Simulation summary

At the r2SCAN+U shifted to the HSE06 gap level, monoclinic manganese iron cyclotetraphosphate [C2/c] shows a refractive index at 589 nm in a direction 43° from the a axis of 1.64, an index of refraction for b-polarized light (589 nm) of 1.65 and a refractive index at 14° from [001] at a wavelength of 589 nm of 1.67.
According to r2SCAN+rVV10 shifted to the HSE06 gap, monoclinic scandium(III) bromide [C2/m] has a refractive index n for 589 nm light polarised normal to (001) of 2.02, a real part of the refractive index for E ∥ a at 589 nm of 2.07 and an index of refraction for b-polarized light (589 nm) of 2.07.
According to r2SCAN+rVV10 shifted to the HSE06 gap, C22H4F10N4O2 [P-1] has a refractive index at 589 nm in a direction 35° from the a axis of 1.47, a refractive index at 589 nm for light polarized at 28° to b of 2.02 and a refractive index at 29° from [001] at a wavelength of 589 nm of 2.47.
According to r2SCAN+U+rVV10 shifted to the HSE06 gap, monoclinic Tl2MnPdBr6 [C2/m] has a refractive index at 589 nm in a direction 23° from the a axis of 2.35, a refractive index at 29° from [001] at a wavelength of 589 nm of 2.75 and an index of refraction for b-polarized light (589 nm) of 3.00.
According to r2SCAN shifted to the HSE06 gap, ZnInF5 [C2/c] has an index of refraction along c at a wavelength of 589 nm of 1.48, an index of refraction for b-polarized light (589 nm) of 1.49 and a n(589 nm) for E ⊥ bc of 1.50.
At the r2SCAN+U shifted to the HSE06 gap level, K2CuUCl8 [P2/m] shows an index of refraction for b-polarized light (589 nm) of 0.79, a refractive index at 38° from [001] at a wavelength of 589 nm of 1.70 and a refractive index at 589 nm in a direction 46° from the a axis of 1.75.
According to r2SCAN shifted to the HSE06 gap, rhombohedral rubidium uranyl trinitrate [R-3c] has a no(589 nm) of 1.73 and an index of refraction along c at a wavelength of 589 nm of 1.56.
According to r2SCAN shifted to the HSE06 gap, Sc2(TeO3)3 [Pnma] has a real part of the refractive index for E ∥ a at 589 nm of 2.12, an index of refraction for b-polarized light (589 nm) of 2.19 and an index of refraction along c at a wavelength of 589 nm of 2.23.
At the r2SCAN+rVV10 shifted to the HSE06 gap level, triclinic Ag2CuCdBr6 [P1] shows a refractive index at 589 nm in a direction 29° from the a axis of 1.85, a refractive index at 32° from [001] at a wavelength of 589 nm of 1.98 and a refractive index at 589 nm for light polarized at 53° to b of 2.10.
According to r2SCAN shifted to the HSE06 gap, orthorhombic RbEr2Cu3Se5 [Cmcm] has a real part of the refractive index for E ∥ a at 589 nm of 2.95, an index of refraction for b-polarized light (589 nm) of 2.95 and an index of refraction along c at a wavelength of 589 nm of 3.14.
According to r2SCAN+rVV10 shifted to the HSE06 gap, C2H3ClOS [Pnma] has a real part of the refractive index for E ∥ a at 589 nm of 1.89, an index of refraction for b-polarized light (589 nm) of 1.56 and an index of refraction along c at a wavelength of 589 nm of 1.87.
According to r2SCAN+U shifted to the HSE06 gap, CaMg14TiO16 [Pmmm] has a real part of the refractive index for E ∥ a at 589 nm of 1.80, an index of refraction for b-polarized light (589 nm) of 1.78 and an index of refraction along c at a wavelength of 589 nm of 1.81.